{"formula": "RhSnTe2", "sg": "R-3m, No. 166", "xc": "DFT (r2SCAN)", "volume [Å³ per atom]": 24.9}
{"formula": "TiIrPt2", "sg": "P4/nmm", "case": "(112) surface", "xc": "DFT (r2SCAN)", "surface energy [J/m2]": 1.97}
{"formula": "Ca2H2Te", "sg": "P-3m1, No. 164", "xc": "DFT (r2SCAN)", "magnetic moment [Bohr magnetons per atom]": 0.00}
{"formula": "TiNbPt6", "sg": "P-6m2, No. 187", "case": "no spin", "xc": "DFT (r2SCAN)", "formation energy [eV atom⁻¹]": -0.80}
{"formula": "Ir2BeSi", "sg": "Fm-3m, No. 225", "xc": "DFT (PBE)", "volume [Å³ per atom]": 12.1}
{"formula": "RhOF", "sg": "P21/c, No. 14", "xc": "DFT (r2SCAN)", "volume [Å³ per atom]": 11.1}
{"formula": "Pt(111) with a lattice strain of −2%", "xc": "PBE", "d-band center relative to the Fermi level [eV]": -2.34, "minimum exchange energy with the second layer [eV]": 0.00, "energy of adsorbed OH above the scaling-relation value [eV]": 0.33, "oxygen reduction reaction (ORR) overpotential [V]": 0.650}
{"formula": "CsAlS2", "sg": "C2/c, No. 15", "xc": "hybrid DFT (HSE06)", "theoretical smallest direct band-gap energy Eg,dir [eV]": 4.69}
{"formula": "spinel ZnSc2O4", "xc": "DD-r2SCANH with spin-orbit coupling", "theoretical energy band gap [eV]": 5.95}
{"formula": "CaBeGe", "sg": "P4/nmm", "xc": "DFT (r2SCAN)", "volume [Å³ per atom]": 18.6}
{"formula": "(210) YRhAs surface", "sg": "Pnma, No. 62", "xc": "DFT (r2SCAN)", "surface energy [J/m2]": 1.11}
{"formula": "Ba2LuIn3O8", "sg": "Pmc21, No. 26", "xc": "hybrid DFT (HSE06)", "theoretical energy band gap [eV]": 3.68}